{"compound": "Y2Se3", "space_group": "R-3m", "system": "element: Se", "method": "r²SCAN+rVV10", "surface selenium vacancy formation energy [eV]": 4.38}
{"compound": "GaAl5Se6", "space_group": "No. 12", "system": "element: Se", "method": "r²SCAN+rVV10", "surface selenium vacancy formation energy [eV]": 3.52}